Calculations on Ti₃Tc₂Al [P4/mmm] with r2SCAN meta-GGA yield a shear modulus of 78 GPa and a Young's modulus (Y) of 203 GPa.